Simulation summary

H interstitial in the interfacial region of HfO2 on In-terminated (001) InP (6.2 Å into the InP from interface 2, the lower cation-terminated (001) face of InP against HfO2, bonded to 1 P at charge +1, bonded to 1 In at charge -1) was studied in HISS (remark: one site in one model; a metastable level in HSE06; its depth differs with its charge; the same calculation in HSE06 missed its lab check), where its Fermi level position above the InP VBM where the stable charge state changes between 0 and -1 equals 1.13 eV.
the In_P point defect near the Al2O3/In-terminated InP(001) heterointerface (7.8 Å into the InP from interface 2, the lower cation-terminated (001) face of InP against Al2O3, at a site bonded to 4 In) was studied in DFT (r2SCAN) (remark: one site in one model; one charge is only metastable; includes a wider rearrangement of the stack; the same calculation in HSE06 missed its lab check), where its Fermi level position above the InP VBM where the stable charge state changes between +3 and +2 equals -0.20 eV.